According to PBEsol (partly with r2SCAN force constants) + T-matrix and Boltzmann transport, substitutional Co on the C site in 3C-SiC (F-43m, No. 216) (RTA solution at 300 K, spin-1/2 defects of charge +2 at 1×10²⁰ cm⁻³, off-site Co in a vacancy-interstitial-type geometry, free-carrier scattering omitted) (remark: the same calculation in r2SCAN missed its lab check on dopants that give free carriers; the defect's scattering is probably a little low; leaves out scattering by the defect's spin or reorientation; may not be converged in the phonon mesh; from a small supercell, whose images affect the defect strongly; the force constants are rough; sensitive to a small gap between the defect's levels) has a vibrational frequency below which modes carry 50% of the phonon heat flux of 1.8 THz and a phonon mean free path (MFP) at which cumulative κ reaches 50% of the total of 3000 nm.
At the PBEsol (partly with r2SCAN force constants) + T-matrix and Boltzmann transport level, substitutional Mo on the In site in cubic In2O3 (In site of C2 symmetry, q = +2, 1 unpaired e⁻, no free-carrier scattering, n_d = 1×10²⁰ cm⁻³, T = 300 K, RTA) (remark: the same calculation in r2SCAN missed its lab check on dopants that give free carriers; the defect's scattering is probably a little low; leaves out scattering by the defect's spin or reorientation; the force constants are rough; sensitive to a small gap between the defect's levels) shows a vibrational frequency below which modes carry 50% of the phonon heat flux of 1.3 THz and a phonon mean free path (MFP) at which cumulative κ reaches 50% of the total of 130 nm.